r2SCAN+rVV10 run on polar orthorhombic (Pca21) Hf0.5Zr0.5O2 with Ga on 3.12% of the cation sites and P on 3.12% of the cation sites, stress-free, one quasi-random Hf15Zr15GaPO64 cell, single domain, axis 1 the long one and 3 along the polarization as counted from fluorite (remark: not checked against measurements) finished: e33 = -1.54 C m⁻², e31 = -2.08 C m⁻², e32 = -1.85 C m⁻², e15 = -0.25 C m⁻², e24 = 0.71 C m⁻²
r2SCAN+rVV10 run on (101)-oriented alpha-cristobalite SiO₂ with 4.9 Q3 Si-OH surface sites per nm², band of the O-H stretch of hydrogen-bonded OH bonded to Si (one mode per cell) at the reacting site before the step Y-O-H* + HfCl4 → Y-O-HfCl3* + HCl (earlier: YCp3 binds at O-H and loses Cp as CpH, then H2O replaces the grafted group's Cp with OH, releasing CpH (twice)), 1.6 nm² cell (remark: one OH had gained or lost an atom beforehand, which the equation doesn't show) finished: avg. bond length (stretching bonds) = 0.968 Å, hydrogen-bonding distance r(H···O) = 2.10 Å
DD-r2SCAN run on anatase TiO₂, vanadium atom occupying a titanium lattice site, net spin 1 μB at charge 0 and 2 μB at charge -1 (remark: the host also self-traps holes; such values missed their lab check) finished: free-to-bound emission linewidth at 0 K (hole capture in charge state -1) = 0.55 eV
PBEsol on r2SCAN geometries run on substitutional bismuth on an titanium site in a-TiB₂, mean over sites (remark: not checked against measurements; a learned potential made the glass; some hops differ from the host atom's; only 2 sites gave a value; sites were chosen for an easy hop of the host's atom) finished: difference in vacancy-mediated diffusion activation energy from Ti self-diffusion, taken as barrier difference less vacancy binding energy = -0.78 eV
r2SCAN run on Al₃YN₄ (Cm), manganese atom occupying an aluminum lattice site (Mn_{Al}), an ordered alloy, on the 2a site with 4 N neighbours at a mean 1.95 Å finished: number of unpaired electrons per defect of charge +3 = 1, number of unpaired electrons per defect of charge +1 = 3, number of unpaired electrons per defect of charge 0 = 4, number of unpaired electrons per defect of charge -1 = 5, local magnetic moment on the Mn atom in charge state +3, within its PAW sphere = 1.13 Bohr magnetons, local magnetic moment on the Mn atom in charge state +1, within its PAW sphere = 2.93 Bohr magnetons
DD-PBE0 on HSE06 geometries run on β-Ga2O3 (C2/m), Ge on Ga's site next to interstitial O, charge 0, spin 1/2, on the Ga site with 4 O at a mean 1.84 Å, about C1 symmetry (remark: this charge is never the stable one) finished: integrated spin density summed over all Ga sites = -0.01 electrons, integrated spin density summed over all Ge sites = 0.00 electrons, integrated spin density summed over all O sites = 1.01 electrons
PBE0-D3(BJ) on r2SCAN+rVV10 geometries run on p-OSG (SiCOH) with 2 CH3 per 3 Si (cell composition Si₂₇C₁₈O₄₅H₅₄), reaction Si-O + CH3OH → Si-OCH3 + H-O of one molecule with one Si-O bond, lowest found in a search over such bonds (remark: the same calculation in r2SCAN+rVV10 missed its lab check on reaction energies; the glass is a bond-switching model) finished: E(product) − E(empty glass) − E(free molecule) = -0.45 eV
r2SCAN+rVV10 run on shorted FeCAP made of (001)-oriented Pca21 ZrO₂ and (100)-oriented, oxygen-terminated IrO₂ electrodes, 8 cation planes thick, rutile IrO2 strained to fit the film, single domain, polarization counted from cubic fluorite, polarized from bottom to top, with one O moved from the film's outermost layer into the electrode at the top interface, one per 80 Å², neutral cell (remark: this method missed its lab check; an electrode reconstructed; the film didn't stay uniform, so its phase and any polarization are only the starting ones) finished: ΔE for O transfer (film → electrode) = 5.89 eV
HSE06 run on interstitial O near the interface of Al2O3 on Al0.25Ga0.75N(0001), 4.8 Å into the Al0.25Ga0.75N from interface 1, the Ga face, (0001), of Al0.25Ga0.75N against Al2O3, bonded to 2 Al + 2 Ga at charge +2, bonded to 3 Al at charge -2 (remark: one site in one model; the defect moves or rebonds away from this site) finished: integrated spin density in charge state +2 = 2 Bohr magnetons, closest-neighbor bond length of the O atom, to Al, charge state +2 = 1.920 Å, IAO charge of the O atom, charge state +2 = -0.76 e, max. Hirshfeld spin per atom (N, q = +2) = 0.78 Bohr magnetons
r2SCAN on r2SCAN+rVV10 geometries run on Ir(111), with a quarter layer of O in fcc hollows (2×2), surface Ir atom (bonded to O and 9 Ir, and to C of the adsorbate; 1.0 Å below the adsorbate-free surface's top heavy atom) beside the adsorbed product of the step Ru(EtCp)2 → Ru(EtCp)* + EtCp*, coverage 0.98 per nm² (remark: the product may have lower forms) finished: net Bader charge of the iridium atom in the ground state = 0.29 e, Q_Bader of Ir (final state, incl. core-hole charge) = 0.12 e
r2SCAN+rVV10 run on polar orthorhombic Hf₀.₅Zr₀.₅O₂ (space group Pca2_1) with 6.25% of the cations replaced by Ba and 6.25% by W, stress-free, one quasi-random Hf14Zr14Ba2W2O64 cell finished: average QTAIM atomic charge of Ba = 1.55 e, average QTAIM atomic charge of Hf = 2.72 e, average QTAIM atomic charge of Zr = 2.68 e, average QTAIM atomic charge of W = 3.12 e, average QTAIM atomic charge of O = -1.33 e
TASK run on interstitial H near the a-Al₂O₃/a-SiO₂ interface, 3.0 Å into the amorphous Al2O3 from interface 1, bonded to 1 O at charge +1, bonded to 2 Al at charge -1 (remark: one site in one model; its depth differs with its charge; the same calculation in HSE06 missed its lab check) finished: (+1/-1) charge transition level above the VBM of amorphous Al₂O₃ = 3.16 eV
HISS run on ordered Hf₀.₅Zr₀.₅O₂ (Pc), defect pair of a tantalum atom occupying a hafnium lattice site and the hydrogen interstitial (Ta_{Hf}–Hᵢ), net spin 1 μB at charge +1 and 0 μB at charge 0, in a metastable form at charge +1 (remark: one charge is never the lowest (negative U); a lower electronic state was found; one vibration describes it poorly; such values missed their lab check) finished: Huang–Rhys S of the final charge state +1 after a vertical transition at the geometry of charge state 0 = 36, effective phonon energy ħΩ in charge state +1, along the +1/0 configuration coordinate = 77 meV, Huang–Rhys S of the final charge state 0 after a vertical transition at the geometry of charge state +1 = 47, effective phonon energy ħΩ in charge state 0, along the +1/0 configuration coordinate = 67 meV
PBEsol on HSE06 geometries run on monoclinic ZrO2 (P21/c), Nb on Zr's site next to a vacancy of O, charge 0, spin 1/2, on the O site with 4 Zr at a mean 2.21 Å, about C1 symmetry, nucleus: O with 1 Nb at 2.17 Å and 3 Zr at 2.19 to 2.22 Å, 2.17 Å from the atom with the most spin finished: isotropic ¹⁷O hyperfine constant A_iso = 1.70 MHz, ¹⁷O anisotropic hfi parameter (A∥ − a)/2 = -2.70 MHz, ¹⁷O NQCC = 1.08 MHz, N↑ − N↓ in the atom's Voronoi cell = 0.028 electrons
r2SCAN+rVV10 run on polar Pca2₁ Hf₀.₅Zr₀.₅O₂ containing Ba on 3.12% of cation sites together with compensating O-site vacancies on 1.56% of O sites, clamped to the polar phase's (111) plane at +1% biaxial strain, in its own lowest orientation, one quasi-random Zr16Hf15BaO63 cell (remark: not checked against measurements) finished: shortest axis of the pseudocubic unit cell = 5.065 Å, intermediate pseudo-cubic cell parameter = 5.104 Å, longest pseudocubic lattice constant = 5.294 Å
r2SCAN+rVV10 run on rhombohedral Bi₂Se₃ (R3̄m), boron atom occupying a bismuth lattice site (B_{Bi}) finished: shortest B–Se bond length, q = 0 = 1.97 Å, off-centre displacement of the B atom at charge 0 = 1.14 Å